DFT results

The (001) surface of ScGaAl2 (P4/mmm) was studied in r2SCAN, where its surface formation energy equals 1.2 J/m2.

The (011) surface of BiNbO4 (C2/c) was studied in r2SCAN, where its surface formation energy equals 0.6 J/m2.